1. wurtzite AlN [P63mc], B on Al's site next to Sc on Al's site, charge +1, spin 1/2, about Cs symmetry, nucleus: N with 3 Al at 1.89 to 1.93 Å, with the most spin: DFT-HSE06 ¹⁴N isotropic hyperfine coupling constant 25.2 MHz, ¹⁴N dipolar HFCC A<sub>dip</sub> (A∥ = A<sub>iso</sub> + 2A_dip) 36.9 MHz, quadrupolar coupling constant C<sub>Q</sub> for nitrogen-14 5.70 MHz, asymmetry parameter η 0.08, integrated spin magnetization in the atom's Voronoi volume 0.816 electrons, s-projected spin magnetization within the atom's PAW sphere 0.019 electrons